w-aluminum nitride, Y-Sc pair (Y(Al)–Sc(Al)), charge -1, spin 1/2, about C1 symmetry, nucleus: Sc with 4 N at 2.04 to 2.11 Å, part of the defect and with the most spin; PBEsol on HSE06 geometries (remark: transition-metal guests' couplings missed their lab check; the orbital term is left out, and may be large); isotropic ⁴⁵Sc hyperfine coupling a 53.5 MHz; axial ⁴⁵Sc hyperfine coupling b (A∥ = a + 2b) 28.6 MHz
HfZrO4 (space group Pc), Sc on Hf's site next to a vacancy of O, polar orthorhombic phase, Hf and Zr in alternate (001) planes, charge 0, spin 1/2, on the O site with 2 Hf and 1 Zr at a mean 2.11 Å, about C1 symmetry, nucleus: Sc with 6 O at 2.11 to 2.29 Å, part of the defect, 3.91 Å from the atom with the most spin; DD-PBE0 on HSE06 geometries (remark: transition-metal guests' couplings missed their lab check); isotropic ⁴⁵Sc hyperfine coupling a 90.6 MHz; axial ⁴⁵Sc hyperfine coupling b (A∥ = a + 2b) 12.5 MHz